The reaction [O]* + Mo(NMe2)4 → NMe2* + [O]Mo(NMe2)3 (Mo(NMe2)4 = tetrakis(dimethylamido)molybdenum) at a full inhibitor layer of acetic acid (bound by AcOH → C2H3O* + O* + ½ H2; 3.9 per nm²) on bare Mo(110) surface (in-plane cell area 1.54 nm²) was studied in rev-vdW-DF2//r2SCAN+rVV10 (remark: not checked against measurements; from a constrained structure, not a true saddle; the adsorbed precursor is ionized, so this holds only at about one per cell; the true top may be higher), where its activation barrier from the adsorbed state equals 1.82 eV. Within DD-r2SCAN, a cadmium interstitial defect in diamond cubic silicon (spin-polarized, total moment 1 μB at charge state +1 and 0 μB at charge state 0, not the lowest-energy structure but a metastable one at charge state 0) (remark: one charge is never the lowest (negative U); such values missed their lab check) is found to have a Franck–Condon shift dFC in charge state +1, from the geometry of charge state 0 of 0.01 eV, a Huang-Rhys parameter for charge state +1, from the relaxed geometry of charge state 0 of 0.24, an effective phonon energy at charge +1, +1/0 configuration coordinate of 32 meV, a Franck–Condon shift dFC in charge state 0, from the geometry of charge state +1 of 0.01 eV, a Huang-Rhys parameter for charge state 0, from the relaxed geometry of charge state +1 of 0.24 and an effective phonon energy at charge 0, +1/0 configuration coordinate of 32 meV. Al substituting for Sc at the asymmetric 35.4° grain boundary (1 -4 1)/(-11 -4 5) (Σ27) in L12 Al3Sc (minimum-energy configuration among those tested, 0.94 antisite atoms/nm²) was studied in LAK + Landauer transport (remark: the same calculation in r2SCAN missed its lab check on pure metals' clean boundaries; includes any change in the boundary's own structure), where its segregation-induced change in GB specific resistance equals -0.129 fΩ m². the intermediate in the aqueous cleavage of the Si-F bond of Si(SiH3)3-F (a cluster model of silicon after a halogen's etch) by OH⁻ (4 further explicit waters, etchant at 1 mol/L, associative path; at this point: adduct) was studied in B3LYP-D4/C-PCM, where its Si–F_LG distance (LG: leaving group) equals 1.836 Å, its Si–O bond distance (new bond) equals 1.704 Å and its angle subtended at the central atom by the added group and the leaving group equals 88 degrees.